DFT-PBEsol run on PdRb2H2 [I4/mmm, no. 139], (110) slab, 9.0 Å film finished: conduction band minimum below the vacuum level = 1.94 eV
r2SCAN+D3(BJ)-ATM run on RuCa2H6 [Fm-3m, no. 225], (111) slab, 8.2 Å film finished: conduction band minimum below the vacuum level = 1.13 eV
DFT-PBEsol run on ordered Mg0.25Cd0.25Zn0.5Se [Cm, no. 8], (010) slab, 10.3 Å film finished: conduction band minimum below the vacuum level = 4.00 eV
DFT-PBEsol run on BeGeN2 [Pna21, no. 33], (100) slab, 7.7 Å film finished: conduction band minimum below the vacuum level = 4.20 eV
DFT-PBEsol run on HfZr2TiS8, sheet finished: conduction band minimum below the vacuum level = 5.58 eV
r2SCAN+rVV10+SOC run on Sb6S4Te5 [Cm], sheet, 2 layers (remark: doubtful) finished: conduction band minimum below the vacuum level = 4.50 eV
vdW-DF-C09 run on AgRbO2 [C2/c, no. 15], (100) slab, 16.3 Å film finished: conduction band minimum below the vacuum level = 4.25 eV
hybrid DFT (HSE06) run on Cr2TeO6 [P42/mnm], (001) surface, 4.6 Å film finished: conduction band minimum below the vacuum level = 3.17 eV
TASK run on CdMg2Te3 [Cc, no. 9], (010) slab, 6.8 Å film finished: conduction band minimum below the vacuum level = 2.57 eV
TASK run on calcium nitride [P-3m1, no. 164], (11-20) slab, 9.6 Å film finished: conduction band minimum below the vacuum level = 0.48 eV
PBEsol+D3(BJ) run on RbBaBr3 [Pmmn], (100) surface, 9.8 Å film finished: conduction band minimum below the vacuum level = 1.47 eV
DFT (r2SCAN) run on Sn2Pb3Se5 [R-3m, no. 166], (11-20) slab, 4.3 Å film finished: conduction band minimum below the vacuum level = 3.27 eV
mTASK run on ZrHf2S3Se3 [P31m, no. 157], nanosheet, 3 layers (remark: doubtful) finished: conduction band minimum below the vacuum level = 4.71 eV
hybrid DFT (HSE06) run on ordered Ca2NBr0.5I0.5 [R-3m, no. 166], (11-20) slab, 9.3 Å film finished: conduction band minimum below the vacuum level = 1.97 eV
DFT (r2SCAN) run on SnSrS2 [Pmn21, no. 31], (110) slab, 11.7 Å film finished: conduction band minimum below the vacuum level = 2.44 eV
DFT (r2SCAN) run on Tl2FrCl3 [I4/mmm, no. 139], (100) slab, 4.7 Å film finished: conduction band minimum below the vacuum level = 1.47 eV
hybrid DFT (HSE06) run on yttrium(III) selenide [R-3c, no. 167], (10-11) slab, 8.8 Å film finished: conduction band minimum below the vacuum level = 4.20 eV
HISS run on AgMgCl3 [R-3, no. 148], (11-20) slab, 13.0 Å film finished: conduction band minimum below the vacuum level = 3.43 eV
DFT (r2SCAN) run on FeSeS [P21/c, no. 14], (010) slab, 13.8 Å film finished: conduction band minimum below the vacuum level = 4.74 eV
DFT-PBEsol run on trigonal lithium hexafluorozirconate, (10-11) slab, 12.6 Å film finished: conduction band minimum below the vacuum level = 3.30 eV
LAK run on ordered In0.2Al0.8P0.8As0.2 [R3m, no. 160], (11-20) slab, 5.9 Å film finished: conduction band minimum below the vacuum level = 4.83 eV
DFT-PBEsol run on ordered Mg0.5Zn0.5Sn2O3, nanosheet (remark: doubtful) finished: conduction band minimum below the vacuum level = 2.64 eV
DFT-PBEsol run on Hg4PbSe5 [Imm2, no. 44], (100) slab, 4.4 Å film finished: conduction band minimum below the vacuum level = 3.93 eV
HISS run on Pd2Se3, neutral Se-on-Pd antisite defect (Se(Pd)) in a sheet, 20-atom cell finished: conduction band minimum below the vacuum level = 4.37 eV